{"formula": "clean Al(111) single-crystal surface", "case": "ordered monolayer of the thiol C11H24S (R-SH → RS* + ½ H2, R = undecyl), 4.84 molecules/nm², 1 per cell", "xc": "BEEF-vdW on rev-vdW-DF2 geometries", "remark": "not checked against measurements; a thicker slab binds a little more weakly", "SAM formation energy per molecule vs the unfunctionalized surface and gas-phase precursor (negative if exothermic) [eV]": -1.55}
{"formula": "uncoated NiAl(110) substrate", "case": "ordered monolayer of the amine C18H39N (R-NH2 → RNH2*, R = octadecyl), 3.46 molecules/nm², 2 per cell", "xc": "BEEF-vdW on rev-vdW-DF2 geometries", "remark": "not checked against measurements", "SAM formation energy per molecule vs the unfunctionalized surface and gas-phase precursor (negative if exothermic) [eV]": -1.69, "work function Φ of the uncoated substrate [eV]": 4.91}
{"formula": "clean Ni(111) single-crystal surface", "case": "ordered monolayer of the alkyne C10H18 (R-C≡CH → RCC* + ½ H2, R = octyl), 5.5 molecules/nm², 2 per cell", "xc": "r2SCAN+rVV10 on rev-vdW-DF2 geometries", "remark": "not checked against measurements", "SAM formation energy per molecule vs the unfunctionalized surface and gas-phase precursor (negative if exothermic) [eV]": -2.57, "work function Φ of the uncoated substrate [eV]": 5.02}
{"formula": "uncoated RuAl(110) substrate", "case": "ordered monolayer of the thiol C12H26S (R-SH → RS* + ½ H2, R = dodecyl), 3.19 molecules/nm², 2 per cell", "xc": "optB88-vdW on rev-vdW-DF2 geometries", "remark": "not checked against measurements; r2SCAN+rVV10's magnetism here may be an artefact", "SAM formation energy per molecule vs the unfunctionalized surface and gas-phase precursor (negative if exothermic) [eV]": -3.27}
{"formula": "clean rutile SnO2 (110) surface", "case": "ordered monolayer of the sulfonic acid C10H5F17O3S (R-SO3H → RSO3* + H*, R = 1H,1H,2H,2H-perfluorodecyl, H* on a surface anion), 3.11 molecules/nm², 2 per cell", "xc": "r2SCAN+rVV10 on rev-vdW-DF2 geometries", "remark": "not checked against measurements; sensitive to the slab's thickness", "SAM formation energy per molecule vs the unfunctionalized surface and gas-phase precursor (negative if exothermic) [eV]": -3.70}
{"formula": "clean Rh(111) single-crystal surface", "case": "ordered monolayer of the phosphonic acid C10H6F17O3P (R-PO(OH)2 → RPO3H* + ½ H2, R = 1H,1H,2H,2H-perfluorodecyl), 3.22 molecules/nm², 2 per cell", "xc": "r2SCAN+rVV10 on rev-vdW-DF2 geometries", "remark": "not checked against measurements", "SAM formation energy per molecule vs the unfunctionalized surface and gas-phase precursor (negative if exothermic) [eV]": -2.46, "work function Φ of the uncoated substrate [eV]": 5.25}
{"formula": "uncoated ZrN(100) substrate", "case": "ordered monolayer of the phosphonic acid C18H39O3P (R-PO(OH)2 → RPO3H* + ½ H2, R = octadecyl), 3.82 molecules/nm², 2 per cell", "xc": "BEEF-vdW on rev-vdW-DF2 geometries", "remark": "not checked against measurements", "SAM formation energy per molecule vs the unfunctionalized surface and gas-phase precursor (negative if exothermic) [eV]": -4.70, "work function Φ of the uncoated substrate [eV]": 2.71}
{"formula": "uncoated AlN(10-10) substrate", "case": "ordered monolayer of the phosphonic acid C4H11O3P (R-PO(OH)2 → RPO3H* + H*, R = butyl, H* on a surface anion), 2.59 molecules/nm², 2 per cell", "xc": "r2SCAN+rVV10 on rev-vdW-DF2 geometries", "remark": "not checked against measurements; protons moved, so the layer isn't quite the equation's product", "SAM formation energy per molecule vs the unfunctionalized surface and gas-phase precursor (negative if exothermic) [eV]": -7.15}
{"formula": "clean Ir(111) single-crystal surface", "case": "ordered monolayer of the amine C8H19N (R-NH2 → RNH2*, R = octyl), 3.93 molecules/nm², 1 per cell", "xc": "r2SCAN+rVV10 on rev-vdW-DF2 geometries", "remark": "not checked against measurements; a thicker slab probably binds a little more strongly", "SAM formation energy per molecule vs the unfunctionalized surface and gas-phase precursor (negative if exothermic) [eV]": -1.94}
{"formula": "HfO2(001) (monoclinic), hydroxylated, 7.6 bridging OH·nm⁻²", "case": "ordered monolayer of the aminosilane C22H49NSi (O-H* + R-SiMe2(NMe2) → O-SiMe2R* + HNMe2, R = octadecyl), 2.53 molecules/nm², 2 per cell", "xc": "BEEF-vdW on rev-vdW-DF2 geometries", "remark": "not checked against measurements", "SAM formation energy per molecule vs the unfunctionalized surface and gas-phase precursor (negative if exothermic) [eV]": -1.75}
{"formula": "bare GaN(10-10)", "case": "ordered monolayer of the carboxylic acid C13H10O2 (R-COOH → RCOO* + H*, R = biphenyl-4-yl, H* on a surface anion), 2.43 molecules per nm², 2 per cell", "xc": "BEEF-vdW on rev-vdW-DF2 geometries", "remark": "not checked against measurements", "SAM formation energy per molecule vs the unfunctionalized surface and gas-phase precursor (negative if exothermic) [eV]": -3.62}
{"formula": "alpha-phase Al2O3 with a clean exposed (1-102) plane", "case": "ordered monolayer of the phosphonic acid C8H19O3P (R-PO(OH)2 → RPO3H* + H*, R = octyl, H* on a surface anion), 2.74 molecules/nm², 2 per cell", "xc": "optB88-vdW on rev-vdW-DF2 geometries", "remark": "not checked against measurements; protons moved, so the layer isn't quite the equation's product", "SAM formation energy per molecule vs the unfunctionalized surface and gas-phase precursor (negative if exothermic) [eV]": -4.92}